DFT results

Q: What does r²SCAN give for Al2Se3S2 (Cm) (+1% uniaxial strain along [010])?
A: The cell volume per atom is 23.9 Å^3/atom.

Task: estimate the PBEsol result for hexagonal NbCr6Ge6 (P6/mmm).
Answer: cell volume per atom 13.4 Å^3/atom

Task: estimate the HSE06+D3 result for monoclinic C2H6Hg2O6Te2 (C2/c) (at 6 gigapascals).
Answer: cell volume per atom 10.4 Å^3/atom

Q: What does HSE06 give for rhombohedral Mg5Hg2Se3Te4 (R3m)?
A: The cell volume per atom is 31.0 Å^3/atom.

Q: What does HSE06 give for monoclinic Ta6O (C2/m)?
A: The cell volume per atom is 16.4 Å^3/atom.

Task: estimate the PBEsol result for orthorhombic BaSrGa6AlIn (Imm2) (biaxial ε∥ = -1%, (010) plane).
Answer: cell volume per atom 22.4 Å^3/atom

Task: estimate the PET-OMat-S (machine-learned potential) result for cubic Ta3VC4 (Pm-3m) (uniaxial strain ∥ [001]: -0.8%).
Answer: cell volume per atom 10.7 Å^3/atom

Q: What does r²SCAN give for monoclinic Ba2Sr4N3H3 (C2/m) (biaxial ε∥ = +1.5%, (010) plane)?
A: The cell volume per atom is 21.2 Å^3/atom.

Task: estimate the PET-OMAD-S (machine-learned potential) result for orthorhombic Ta5Nb4 (Fmmm) (uniaxial strain ∥ [010]: -0.75%).
Answer: cell volume per atom 17.6 Å^3/atom

Q: What does HISS+SOC give for trigonal PdNi2InSb (P3m1) (biaxial ε∥ = +2%, (0001) plane)?
A: The cell volume per atom is 16.5 Å^3/atom.

Q: What does PET-OMat-S (machine-learned potential) give for tetragonal ZrRu8 (I4/mmm)?
A: The cell volume per atom is 14.7 Å^3/atom.

Q: What does PBEsol give for cubic Sr2ScAgO6 (Fm-3m)?
A: The cell volume per atom is 12.7 Å^3/atom.